DFT results

A (100) film of GeTe (about 12 Å thick, with cadmium in place of the outermost germanium) was studied in revPBE, where its work function Φ equals 4.40 eV.